Computed values

We ran SOGGA on RhTeZn (F$\bar{4}$3m) (remark: without LO-TO splitting) and found that its top optical phonon is 176 cm-1.